r2SCAN gives intermetallic Mn3Fe [Cmcm, No. 63] an EFG tensor eigenvalue V_zz for Fe of 2.58 ×10²¹ V/m² and an iron electric field gradient (EFG) asymmetry parameter of 0.82.

r2SCAN predicts that intermetallic ZrTiCuAu [P4mm, No. 99] has an EFG tensor eigenvalue V_zz for Zr of 2.98 ×10²¹ V/m², a zirconium electric field gradient (EFG) asymmetry parameter of 0.00, a Zr quadrupolar coupling magnitude of 12.7 MHz, a frequency of the uppermost Zr NQR line of 3.80 MHz, an EFG tensor eigenvalue V_zz for Ti of 2.11 ×10²¹ V/m² and a titanium electric field gradient (EFG) asymmetry parameter of 0.00.

r2SCAN gives intermetallic Y2Cu2Zn15 [R-3m, No. 166] an EFG tensor eigenvalue V_zz for Y of -0.85 ×10²¹ V/m², an yttrium electric field gradient (EFG) asymmetry parameter of 0.00, an EFG tensor eigenvalue V_zz for Cu of -1.70 ×10²¹ V/m², a copper electric field gradient (EFG) asymmetry parameter of 0.00, a Cu quadrupolar coupling magnitude of 9.05 MHz and a frequency of the uppermost Cu NQR line of 4.53 MHz.

r2SCAN gives W3Ir2N (tungsten iridium nitride) [P4132, No. 213] an EFG tensor eigenvalue V_zz for W of -7.39 ×10²¹ V/m², a tungsten electric field gradient (EFG) asymmetry parameter of 0.90, an EFG tensor eigenvalue V_zz for N of 1.46 ×10²¹ V/m², a nitrogen electric field gradient (EFG) asymmetry parameter of 0.00, a N quadrupolar coupling magnitude of 0.721 MHz and a frequency of the uppermost N NQR line of 0.541 MHz.